Computed values

Crystal & Space group & Case & Functional & Remark & Result \\
\hline
Mg3V2O8 & R-3m & N on O's site, site 18h at 0.15 0.85 0.58, in the growth that favours it most & r²SCAN with HSE06 band edges & - & defect formation energy ΔHD,q (q = +3, EF = EV) -0.01 eV; defect formation energy ΔHD,q (q = +2, EF = EV) 0.87 eV; defect formation energy ΔHD,q (q = +1, EF = EV) 1.92 eV; defect formation energy ΔHD,q (q = 0, EF = EV) 3.39 eV; defect formation energy ΔHD,q (q = -1, EF = EV) 6.05 eV \\
MgZnZrO4 (magnesium zinc zirconium oxide) & No. 74 & (110) face, terminated by half a plane of Zn over MgZrO4 & r²SCAN & - & outward shift δz of outer Zn atoms with respect to mid-slab -0.83 Å \\
Na5Al3F14 (sodium aluminum fluoride) & No. 128 & (001) face, terminated by half a plane of Na over F & r²SCAN & - & outward shift δz of outer Na atoms with respect to mid-slab -0.43 Å \\
KH4F5 & I41/a & interstitial Li, in the growth that favours it most & r²SCAN with HSE06 band edges & further charges may be stable & defect formation enthalpy with the Fermi energy at midgap 0.95 eV \\
sinoite (disilicon dinitride oxide) & - & complex of a Si vacancy and a F atom occupying an O lattice site (VSi–FO) & HSE & the host may rearrange around F_O–v_Si(+1); shallow levels aren't counted & maximum stable defect charge q 1 e \\
InGeSe & No. 166 & In vacancy (VIn), in the growth limit that most favours this defect & r²SCAN+rVV10 with HSE06 band edges & further charges may be stable & defect formation energy ΔHD,q (q = 0, EF = EV) 2.38 eV; defect formation energy ΔHD,q (q = -1, EF = EV) 2.40 eV; defect formation energy ΔHD,q (q = -2, EF = EV) 3.30 eV; defect formation energy ΔHD,q (q = -3, EF = EV) 4.11 eV \\
cubic indium nitride & - & N interstitial (N_i) & r²SCAN with HSE06 band edges & further charges may be stable & E(+2/+1) - E_VBM 0.45 eV; E_CBM - E(+2/+1) 0.02 eV \\
LuSeAt & Pmmn & - & r²SCAN+rVV10 & - & exfoliation energy normalised by in-plane area 13.8 meV/Å²; per-atom exfoliation energy 53 meV atom⁻¹; ionization potential (IP) of the isolated layer 6.03 eV; electron affinity (EA) of a single layer 3.58 eV \\
Cu5Sn2S7 (copper tin sulfide) & No. 5 & (20-1) face, terminated by half a plane of Cu over S & r²SCAN & - & surface energy σ 0.5 J m-2 \\
BaIrSi (barium iridium silicide) & No. 129 & (001) face, terminated by Ba over Si & r²SCAN+rVV10 & - & cleavage energy 39.7 meV/Å²; scalar surface stress ½ Tr f (positive if tensile) 0.0 N/m \\
δ-strontium metasilicate & - & O interstitial (O_i) & r²SCAN with HSE06 band edges & - & unpaired-electron count n_unp at a net charge of +1 1; unpaired-electron count n_unp at a net charge of 0 0.00; unpaired-electron count n_unp at a net charge of -1 1; unpaired-electron count n_unp at a net charge of -2 0.00 \\
In3GaSb4 (indium gallium antimonide) & No. 121 & (101) face, terminated by In over Sb, from the bulk band edges & HSE & - & IP 4.8 eV \\
ErMg2 & P63/mmc & (10-10) surface, ending in Er2Mg over 2 Mg & r²SCAN & - & vacuum work function 3.5 eV \\
Ca2Pt3O8 & R-3m & N on O's site, site 6c at 0 0 0.1, in equilibrium with the phases into which the crystal would decompose & r²SCAN with HSE06 band edges & further charges may be stable & defect formation enthalpy with the Fermi energy at midgap 2.65 eV \\
WMoS4 (tungsten molybdenum sulfide) & No. 38 & W vacancy (VW) & r²SCAN+rVV10 with HSE06 band edges & further charges may be stable & E(0/−1) - E_VBM 0.40 eV; E_CBM - E(0/−1) 1.13 eV; E(−1/−2) - E_VBM 0.79 eV; E_CBM - E(−1/−2) 0.74 eV; E(−2/−3) - E_VBM 1.30 eV; E_CBM - E(−2/−3) 0.23 eV \\
lithium azide(31-1) surface & No. 12 & terminated by N over LiN & r²SCAN & - & surface energy σ 0.2 J m-2 \\
LaIr2B2 & Fddd & (111) surface, ending in La over B & r²SCAN & - & scalar surface stress ½ Tr f (positive if tensile) 1.6 N/m \\
4H-silicon carbide & No. 186 & complex of a P atom occupying a C lattice site and an O atom occupying a C lattice site (PC–OC) & HSE & - & E(+3/+1) - E_VBM 1.26 eV; E_CBM - E(+3/+1) 1.88 eV \\
Y2AgSe (yttrium silver selenide) & No. 63 & (110) face, terminated by Ag over Y & r²SCAN & - & surface energy σ 1.1 J m-2 \\
hexagonal yttrium indium oxide(11-20) surface & No. 185 & terminated by O over 2 O, 3 In, 2 O, O and Y6O6, from the bulk band edges & HSE & - & IP 6.6 eV \\
monoclinic zirconia & No. 14 & complex of a Ta atom occupying a Zr lattice site and an Al atom occupying a Zr lattice site (TaZr–AlZr) & r²SCAN & - & E(+1/0) - E_VBM 0.06 eV; E(0/−1) - E_VBM 4.07 eV \\
YBiOSe2 & No. 129 & - & r²SCAN+rVV10 & - & exfoliation energy normalised by in-plane area 32.5 meV/Å²; per-atom exfoliation energy 52 meV atom⁻¹; ionization potential (IP) of the isolated layer 5.21 eV; electron affinity (EA) of a single layer 4.05 eV \\
Al1.75Y0.25O3 & R-3c & random alloy & r²SCAN & - & average Al–O nearest-neighbor distance 1.94 Å; average Y–O nearest-neighbor distance 2.22 Å \\
intermetallic Ca2NiAl3(0001) surface & No. 194 & terminated by Ni over Ca & r²SCAN & - & vacuum work function 2.4 eV \\